Calculated properties

| formula | symmetry | case | functional | remark | result |
|---|---|---|---|---|---|
| reaction 2 WOF4(g) + 3/4 Si2H6(g) → W(s) + WO2F2(g) + 3/2 SiF4(g) + 9/4 H2(g) | - | - | rev-vdW-DF2 | this method missed its lab check, putting depositions too far uphill | electronic energy change of the reaction, ΔE -4.42 eV; reaction Gibbs energy at 200 °C with all gaseous species at partial pressures of 1 bar -5.43 eV; reaction Gibbs energy at 300 °C with all gaseous species at partial pressures of 1 bar -5.62 eV; reaction Gibbs energy at 400 °C with all gaseous species at partial pressures of 1 bar -5.82 eV |
| baddeleyite-type HfO₂ | - | Zr-Sn pair (Zr_Hf–Sn_Hf), charge state 0 | r²SCAN | such values missed their lab check, which had only other elements | initial-state Hf 4f core-level binding energy shift relative to the pristine crystal for an atom 2.8 Å from the defect center -0.09 eV; initial-state Hf 4f core-level binding energy shift relative to the pristine crystal for an atom 3.1 Å from the defect center -0.04 eV; initial-state Hf 4f core-level binding energy shift relative to the pristine crystal for an atom 4.6 Å from the defect center -0.07 eV |
| reaction of HF with Se(GeH₃)(GeH₂OH) in water to give SeH(GeH₃) and GeH₂F(OH) | - | 1 mol dm⁻³ in pure water, undissociated forms, no explicit solvent | DLPNO-CCSD(T)/CBS//B3LYP-D4 plus ωB97M-V/SMD solvation | checked against only a few measurements; the continuum hydrates HF too weakly | Gibbs free energy of reaction at 25 °C -7.2 kJ mol⁻¹ |
| interstitial C near the interface of nitrided SiO2 on 4H-SiC(11-20) | - | 7.3 Å into the 4H-SiC from interface 2, bonded to 1 C + 2 Si at charge +2, bonded to 1 C + 3 Si at charge -2 | HSE06 | one site in one model; this method missed its lab check | C1̄3 Fermi-contact coupling constant of the atom with the highest spin density, charge state 0 17.6 MHz |
| free monolayer of h-BN | - | one impact of a neutral 25 eV H atom, incident along the normal, aimed at a point 0.1 Å from the highest B atom, on a line that passes 0.10 Å from B at the top and 1.38 Å from N at the top, slab at 0 K | r²SCAN molecular dynamics | one trajectory, not a mean | H projectile depth at deepest penetration (from the topmost host atom, positive downward) -0.51 Å; r_min(projectile–B) over the trajectory 0.54 Å; r_min(projectile–N) over the trajectory 1.45 Å; maximum B recoil energy in the slab 5.87 eV; maximum N recoil energy in the slab 0.81 eV |
| ordered In₀.₅Al₀.₅P | P4̄m2, tetragonal | Pt on the In site | HSE06 | - | highest stable charge q 1 e; lowest stable charge state -2 e |
| (011̄2) GaF₃ at the fivefold site | - | reaction Ga(py)* + 3 F* → Ga vacancy + GaF3(py)(g) (py = pyridine) at a top Ga atom (originally bonded to 5 F), 2.01 nm^2 surface supercell | HSE06-D3(BJ)//r²SCAN+rVV10 | not checked against measurements | etch product desorption energy 4.59 eV |
| amorphous HfO₂ film on amorphous Al₂O₃ | - | O atom (bonded to 3 Al at 1.77 to 1.83 Å; 2.3 Å from the defect's centre; 3.7 Å into the amorphous Al2O3 from the interface) at an O vacancy (charge 0; 3.1 Å into the amorphous Al2O3 from the interface) in a stack | HSE06 ΔSCF | atoms' shifts narrowly missed their lab check; one small model of the interface | O 1s core-level shift relative to the same atom in the defect-free structure 0.00 eV |